## chalcopyrite ZnSiAs2
B3LYP results
calculated minimum vertical band gap: 2.282 eV
experimental value: smallest direct gap = 2.12 eV (chalcopyrite, 300 K, A transition, pseudodirect material)

## monoclinic Ti8Co6PdPt (space group P2/m)
r2SCAN meta-GGA results
longitudinal acoustic velocity (polycrystalline average): 5.800 km/s
transverse wave speed c_T in a polycrystalline solid: 3.044 km/s
Θ_D (elastic): 420.3 K

## rhombohedral ordered Cd0.6Mg0.4Te (space group R3m)
r2SCAN meta-GGA results
a-axis lattice constant: 4.613 Å
c lattice constant: 56.40 Å
volumetric mass density: 4.908 g/cm^3
mean nearest-neighbour distance: 2.817 Å
shortest bond length from Te to its first coordination sphere: 2.795 Å
longest Te bond length in the first coordination shell: 2.844 Å

## In7AlP8 (space group Amm2)
r²SCAN+D3(BJ) results
calculated minimum vertical band gap: 1.393 eV

## monoclinic La2ScAlO6 (space group C2/m)
HSE06 hybrid DFT results
volumetric mass density: 6.171 g/cm^3
mean nearest-neighbour distance: 2.024 Å
a-axis lattice constant: 9.558 Å
b-axis lattice constant: 5.513 Å
c lattice constant: 5.561 Å
β (conventional cell): 125.1 deg

## KIrS2 (space group P-3m1)
r2SCAN meta-GGA results
volume per atom: 20.3 A^3/atom

## monoclinic Sr2GaSiP (space group P21/m)
SOGGA11 results
remark: doubtful: the gap is so narrow that the bands may be crossed or inverted
calculated band gap E_g: 0.14 eV

## orthorhombic Cu5PS4Cl2 (space group Amm2)
MACE-MPA-0 (machine-learned potential) results
lowest zone-center optical phonon frequency (negative if imaginary): -41.60 cm-1

## C8H7PO2 (space group P21)
r²SCAN+D3(BJ) results
m_e*: 4.60 m_e

## hexagonal TiAgGa (space group P63/mmc)
r2SCAN meta-GGA results
volumetric mass density: 7.649 g/cm^3
mean nearest-neighbour distance: 2.665 Å
a-axis lattice constant: 4.424 Å
c lattice constant: 5.774 Å
average distance from the Ag site to its 11 nearest neighbors: 2.822 Å

## cubic Na3VTe4 (space group I-43m)
r²SCAN+D3(BJ)-ATM results
calculated band gap E_g: 0.30 eV

## tetragonal Sc5SiS4 (space group I4/m)
GGA-PBEsol results
remark: without LO-TO splitting
top zone-centre optical mode: 397 cm-1

## tetragonal La5Ag4Si (space group P4/mmm)
GGA-PBEsol results
average DOS within approximately ±0.2 eV of the Fermi level: 1.003 states/eV per atom

## B2 TiRu (space group Pm-3m)
r2SCAN meta-GGA results
average DOS within approximately ±0.2 eV of the Fermi level: 0.232 states/eV per atom
mean Fermi velocity ⟨v_F⟩: 6.942 10⁵ m/s
elastic stiffness c12: 117.9 GPa
elastic stiffness c44: 93.64 GPa

## tetragonal AuAlSe2 (space group I-42d)
GGA-PBEsol results
volumetric mass density: 6.656 g/cm^3
mean nearest-neighbour distance: 2.454 Å
a-axis lattice constant: 5.831 Å
c lattice constant: 11.21 Å
average distance from the Au site to its 4 nearest neighbors: 2.578 Å

## rock-salt BaS (space group Fm-3m), ε_biax = +2.4% in the (111) plane, all other strains zero
GGA-PBEsol results
strain energy E_s: 11.02 meV per atom
mean in-plane normal stress in the tension-positive convention: 2.288 GPa